| compound | space group | system | theory | remark | result |
|---|---|---|---|---|---|
| amorphous oxide with a metal composition of In:Ga:Zn = 1:2:1 | - | O atom (bonded to 1 In, 1 Ga and 1 Zn at 1.84 to 2.14 Å), defect-free, quenched sample 7 | r2SCAN | such values missed their lab check; a learned potential made the glass | electric quadrupole coupling constant C_Q of the O-17 nucleus 4.63 MHz; EFG asymmetry parameter η 0.48 |
| amorphous In-Ga oxide (In:Ga = 3:1) | - | O atom (bonded to 3 In and 1 Ga; 3.73 Å from the defect) at an O vacancy with one H 3.2 Å away (charge -1; as H on metal; the missing O was bonded to 4 In; the metals nearest to the vacant site are In at 1.8 Å, In at 1.8 Å, In at 2.4 Å, In at 3.8 Å and In at 3.8 Å) | r2SCAN | not checked against measurements; a learned potential made the glass; metals trap two of the electrons, and in HSE06 such forms are almost never as stable as charge +1; without the cell's charged background, about 0.2 eV higher per unit of positive charge; with the core hole its sign may differ | initial-state O 1s core-level binding energy shift relative to the O average in the defect-free film -0.21 eV; initial-state ΔBE(O 1s) vs. the same atom without the defect -0.20 eV |
| B-for-Ni substitution in amorphous Ni₅₅W₄₅ | - | mean over sites | RPBE on r2SCAN geometries | not checked against measurements; a learned potential made the glass; only 2 sites gave a value; sites were chosen for an easy hop of the host's atom | migration barrier into a neighboring Ni vacancy 0.63 eV |
| amorphous LaAlO3 | - | reaction La-O + H2 → La-H + H-O of one molecule with one La-O bond, at one 2.64 Å bond picked as typical, with the attacked La bonded to 7 O, and the leaving O to 2 Al and 1 La at angles of 92° and 113° to the bond | r2SCAN+rVV10 | this method missed its lab check on reaction energies; a learned potential made the glass; other bonds change too; the search is unsure in glasses with a metal; the attacked bond doesn't fully break | reaction Gibbs energy at 25 °C and 1 bar partial pressure of each gas 1.96 eV; reaction Gibbs energy at 400 °C and 1 bar partial pressure of each gas 2.46 eV; reaction Gibbs energy at 900 °C and 1 bar partial pressure of each gas 3.13 eV |
| amorphous In-Ga oxide (In:Ga = 1:1) | - | O atom (bonded to 3 In and 1 Ga; 3.33 Å from the defect) at an O vacancy holding two H (charge +2; as one H on metal and a hydroxyl; the missing O was bonded to 3 Ga; nearest metals Ga at 1.9 Å, Ga at 2.0 Å, Ga at 2.4 Å, In at 3.3 Å and Ga at 3.3 Å) | r2SCAN | not checked against measurements; a learned potential made the glass; without the cell's charged background, about 0.2 eV higher per unit of positive charge; with the core hole its sign may differ | initial-state O 1s core-level binding energy shift relative to the O average in the defect-free film 0.75 eV; initial-state ΔBE(O 1s) vs. the same atom without the defect 0.11 eV |
| reaction Cu(hfac)2(g) + H2(g) → Cu(s) + 2 Hhfac(g) | - | Hhfac: hexafluoroacetylacetone (enol), hfac: hexafluoroacetylacetonate | rev-vdW-DF2 | this method missed its lab check, putting depositions too far uphill | E_elec(products) − E_elec(reactants) -1.05 eV; Gibbs reaction energy at 200 °C, all gases at 1 bar each -1.18 eV; Gibbs reaction energy at 300 °C, all gases at 1 bar each -1.24 eV; Gibbs reaction energy at 400 °C, all gases at 1 bar each -1.29 eV |
| SiH₃SiH₂SiH₂ adsorbed on a silicon-terminated CoSi₂(111) slab precovered with 9.0 chlorine atoms per nm² | - | 1.12 nm² cell | optB88-vdW//rev-vdW-DF2 | the same calculation in rev-vdW-DF2 missed its lab check on clean surfaces; the surface itself rearranges; the layer rearranges into a higher form than its reference, and a lower one may exist; may include a further rebuilding of the surface | formation energy (reference species: SiH₄(g), H₂(g)) 0.40 eV |
| MgZnO2 | Pmc21 | Cd on Zn's site, an ordered alloy | DD-RSH-CAM | this charge state isn't settled | d_min(Cd–O), q = +2 2.05 Å; off-center distance of the Cd dopant, charge state +2 0.46 Å |
| 4H-SiC | P63mc | B on C's site next to Cl on C's site, 4H polytype, charge +2, on the C site with 4 Si at 1.88 to 1.90 Å and the C site with 4 Si at 1.89 Å, atom: B with 4 Si at 1.85 to 1.94 Å, part of the defect | r2SCAN ΔSCF | such values missed their lab check, which had only other elements | B 1s core-level binding energy shift relative to substitutional B on the Si site in charge state -1 -2.50 eV; B 1s BE shift due to initial-state effects, relative to the B-on-Si defect at q = -1 -2.27 eV; final-state contribution to the B 1s core-level shift relative to B on the Si site in charge state -1 -0.23 eV |
| hydroxyl-bearing (111) face of Y₂O₃ (bixbyite structure) with 3.1 OH per nm² in bridging sites | - | band of the antisymmetric Si-C stretch of CH3 bonded to Si (mixed with the rock of CH3 bonded to Si; 2 modes per cell) at the reacting site after the step O-H* + SiMe3(NMe2) → O-SiMe3* + HNMe2, 1.9 nm² cell | PBEsol | the product may have lower forms | average interatomic distance in the bonds that stretch 1.881 Å |
| gallium nitride | - | defect pair of Mg replacing Ga and Mg replacing Ga, charge -1, spin 1/2, about Cs symmetry, nucleus: Ga with 4 N at 1.93 to 1.96 Å, 4.96 Å from the atom with the most spin, mean of 2 alike | DD-PBE0 on HSE06 geometries | - | ⁶⁹Ga nuclear quadrupole coupling eQV_zz/h -5.67 MHz; spin-up minus spin-down electron count in the atom's Voronoi cell 0.002 electrons |
| amorphous SiO_x (x = 1.75) in a supercell of composition Si₄₀O₇₀ | - | reaction Si-Si + HCl → Si-Cl + H-Si of one molecule with one Si-Si bond, mean over 3 typical bonds | PBE0-D3(BJ) on r2SCAN+rVV10 geometries | barely checked against measurements; the glass is a bond-switching model; probably about 0.2 eV too low, to judge by coupled cluster on molecules; many such bonds gave no path | ΔE‡ (relative to the separated gas molecule and glass) 1.65 eV; activation barrier ΔE‡ referenced to the molecule's most stable precursor state at the bond 1.88 eV |
| parallel bilayer of CdI₂-type ZnI₂ in AbC AbC stacking | - | sites lettered from the bottom, anions in capitals | r2SCAN+rVV10 | rough, as the fitted sliding curve is poor | interlayer shear mode (SM) frequency for rigid layers 11.8 cm^-1 |
| α-cristobalite SiO2(101) with 4.9 single silanols per nm² | - | reaction O-Al(NMe2)2* + H2O → O-Al(NMe2)(OH)* + HNMe2 (co-reactant's ligand exchange; following O-H* + Al(NMe2)3 → O-Al(NMe2)2* + HNMe2; the grafted Al is bonded to one O and one OH of the surface), 1.63 nm² cell | HSE06-D3(BJ)//r2SCAN+rVV10 | not checked against measurements; includes a rearrangement of the surface | binding energy of the reactant to the surface (negative if bound) -0.80 eV |
| reaction of H₃O⁺(aq) with the SiO₂ model cluster Si(OH)₃-OSiH₃ that hydrolyzes the Si–O bond | - | 4 further explicit waters, etchant at 1 mol/L, associative path | LC-ωPBE-D3(BJ)/SMD//B3LYP-D4 | this method missed its lab check; probably too high, as the hydronium must stay beside the bond | Gibbs free energy barrier at 25 °C (largest rise from the reactants or any preceding minimum) 82.1 kJ/mol; log10 of the per-bond transition state theory rate in s⁻¹ at 25 °C in 1 M etchant -1.6 |
| aluminum arsenide | - | defect pair of Si replacing Al and Si replacing Al, charge 0, Cs symmetry, local vibrational mode: the 2nd highest of 6 found about its light atoms, in a phonon gap | r2SCAN | the defect has a further local mode, which wasn't calculated | fractional contribution to the kinetic energy of the mode from one arsenic atom located 2.41 Å from the defect silicon 0.02 |
| HF₂⁻-mediated cleavage of the Si–N bond in the Si-rich SiN_x cluster Si(SiH₃)₂(NH₂)–NHSiH₃ in aqueous solution | - | 3 further explicit waters, etchant at 1 mol/L, an alternative to the lowest path found, associative path | ωB97M-V/C-PCM//B3LYP-D4 | this method missed its lab check; ωB97M-V's Si-N barriers are far below those from measured etch rates | Gibbs free energy barrier at 25 °C (largest rise from the reactants or any preceding minimum) 52.1 kJ/mol |
| encounter complex in the gas-phase protolytic reaction of ZrCl₄ with CH₃CH₂OH yielding Zr(CH₃CH₂O)Cl₃ and HCl | - | singlet | ωB97X-D3(BJ) | - | d(H–Cl) for the bond formed by the reaction 2.66 Å; H-Cl MBO (bond formed on reaction) 0.00 |
| aqueous 1:1 reaction between [Hf(OH)₆]²⁻ and neutral C₄H₆O₅ yielding [Hf(C₄H₃O₅)(OH)₃]²⁻ with loss of 3 H₂O | - | ligand, in any protonation state: L-malate | PBE0-D3(BJ)/SMD//B3LYP-D4 with 12 explicit outer waters | not checked against measurements, and ωB97M-V/SMD's mean absolute error on binding constants is 2.5 log units; a structure keeps a stray imaginary mode | log Keq at 25 °C 15.4 |
| gas-phase dissociative ionization e⁻ + ScEt2(OH) → ScEt2⁺ (rearranged) + OH + 2 e⁻ | - | - | CCSD(T)//ωB97X-D3(BJ) | not checked against measurements | 0 K thermochemical limit for the reaction 11.12 eV |
| gallium phosphide | - | Ga on the P site, in its lowest form at each charge | HSE06 | the spin is unsure; not checked against measurements | hydrostatic strain-induced shift in formation energy for charge state q = 0 at ΔV/V = -1.5% 74 meV; hydrostatic strain-induced shift in formation energy for charge state q = 0 at ΔV/V = +1.5% -75 meV; ΔEf at -2% biaxial strain in the (001) plane, lowest-energy defect orientation, q = 0 -25 meV; ΔEf at +2% biaxial strain in the (001) plane, lowest-energy defect orientation, q = 0 -176 meV; E_form(ε = -1%) − E_form(ε = 0), uniaxial σ ∥ [110], q = 0, lowest-energy orientation 7 meV; E_form(ε = +1%) − E_form(ε = 0), uniaxial σ ∥ [110], q = 0, lowest-energy orientation -71 meV |
| monoclinic ZrO₂(010) slab contacted on both sides by TiN(001), with a surplus of 5.5 O atoms nm⁻² | - | N atom (bonded to 6 Ti at 2.04 to 2.26 Å; 2.0 Å from the defect's centre; 4.3 Å into the electrode from the electrode's other outer plane) at interstitial H (3.3 Å into the electrode from the electrode's outer plane) in a stack | PBEsol ΔSCF on r2SCAN geometries | atoms' shifts narrowly missed their lab check; one small model of the interface; a lower structure may be missing | N 1s chemical shift relative to the same atom in the absence of the defect -0.15 eV; N 1s ΔBE, initial-state part (with defect minus without, same atom) -0.06 eV; screening part of the defect-induced N 1s core-level shift (same atom, with vs. without the defect) -0.09 eV |
| c-boron nitride | - | defect pair of a missing N atom and O replacing N, charge +1, spin 1/2, about Cs symmetry, nucleus: B with 3 N at 1.51 to 1.52 Å, 2.49 Å from the atom with the most spin, mean of 2 alike | HSE06 | this charge is never the stable one; in a test radical the isotropic part was over 25% off the all-electron value | isotropic hyperfine parameter a for ¹¹B 33.9 MHz; b(¹¹B) (A∥ = a + 2b) 7.59 MHz |
| silicon (100) surface (2×1) whose dimers each carry one hydrogen atom and one NH₂ group, with all the groups on the same side of the row | - | F atom (in C4F6; bonded to C; one of 6 alike) of reacted hexafluorobutadiene (turned into C4H4F6N2 (with H4N2 from the slab, on Si)), coverage 0.85 per nm² | r2SCAN+rVV10 | other products may be lower | length of the F–C bond 1.39 Å; vertical offset Δz from the highest non-H atom of the pre-adsorption surface 1.9 Å |
| stibnite Sb2S3 | Pnma | interstitial Pd | DD-RSH-CAM | - | d_min(Pd–S), q = +4 2.43 Å; d_min(Pd–S), q = +2 2.37 Å; d_min(Pd–S), q = +1 2.28 Å; d_min(Pd–S), q = 0 2.21 Å; d_min(Pd–S), q = -2 2.44 Å |
| zinc-blende SiC (3C, F-43m) with 3.12% Pb substitution on the C sublattice (1.5×10²¹ dopants/cm³) | - | periodic array of neutral dopants, at the undoped r2SCAN lattice, no spin-orbit coupling | TASK on r2SCAN geometries | not checked against measurements; the valence band edge is ill-defined | doping shift ΔEv of the lowest-energy component of the split VB edge -0.326 eV; spectral weight of the lowest VBM-derived level 74 %; dopant-induced energy shift of the second-lowest-lying state split from the valence-band edge 1.296 eV; spectral weight of the second-lowest VBM-derived level 21 % |
| SrO | Fm-3m | (210) surface, 16.2 Å slab, with a stepped cut in a cell of 5.16 × 11.54 Å, for the Sr atom 2.13 Å below the outermost atom | r2SCAN | may depend on the slab's thickness | net Bader charge 1.52 e; shortest strontium-oxygen distance 2.389 Å |
| Pt atom dissolved interstitially in amorphous TaB₂ | - | relaxed from the largest voids, mean over sites | PBEsol on r2SCAN geometries | the same calculation in r2SCAN missed its lab check; a learned potential made the glass; some hops end in hardly any well; single hops understate the barrier to diffusion | lowest barrier for a single hop 2.04 eV; saddle-point solution energy of the lowest-barrier hop vs. bulk Pt 2.30 eV |
| layered hexagonal ZnO alloyed with Li and Sc (8.33% and 8.33% of the cation sublattice, respectively), flat layers imposed | - | stress-free, one quasi-random Zn40Li4Sc4O48 cell | PBEsol | not checked against measurements | total energy relative to the wurtzite structure 60.2 meV per formula unit |
| C_i near the interface of nitrided SiO₂ with polar-face 4H-SiC | - | 5.4 Å into the 4H-SiC from interface 2, the C face, (000-1), of 4H-SiC against nitrided SiO2, bonded to 1 C + 2 Si at charge +2, bonded to 4 Si at charge -2 | HSE06 | one site in one model; this method missed its lab check | ε_vert(+1 → 0) − E_VBM of 4H-SiC 2.02 eV; Franck-Condon shift in the final state of the +1 → 0 charge transition 0.53 eV; ε_vert(0 → +1) − E_VBM of 4H-SiC 1.01 eV; Franck-Condon shift in the final state of the 0 → +1 charge transition 0.48 eV; 1D configuration coordinate offset ΔQ, charge states +1/0 1.2 amu^½ Å |
| shorted metal-ferroelectric-metal structure of Pca2_1 Hf₀.₅Zr₀.₅O₂(001) with W(110) as top and bottom electrodes | - | 8 cation planes thick, ordered alloy, bcc W strained to fit the film, abrupt single-domain model, polarization counted from cubic fluorite, with Ti in place of the metal of the electrode's first plane at its top interface, at the top electrode | RPBE on r2SCAN+rVV10 geometries | the same calculation in r2SCAN+rVV10 missed its lab check; a band edge is near the Fermi level in r2SCAN+rVV10, so carriers may spill into the film; electrons in the film probably pin an interface's barrier; includes any change in the interface's bonding | electron barrier with polarization pointing away from the electrode minus that with it pointing toward the electrode 0.76 eV |
| monoclinic zirconia | P2₁/c, #14 | defect pair of a missing O atom and Si replacing Zr, charge -1, spin 1/2, on the O site with 3 Zr at a mean 2.09 Å, about C1 symmetry, nucleus: Zr with 6 O at 2.03 to 2.20 Å, 3.45 Å from the atom with the most spin | HSE06 | the isotropic part is numerically unsure by about 3 MHz; the isotropic part lacks core polarization | smallest-magnitude principal value of the ⁹¹Zr hyperfine tensor -6.97 MHz; ⁹¹Zr principal hyperfine coupling constant of intermediate magnitude -9.33 MHz; ⁹¹Zr hyperfine interaction tensor eigenvalue of greatest magnitude -14.7 MHz |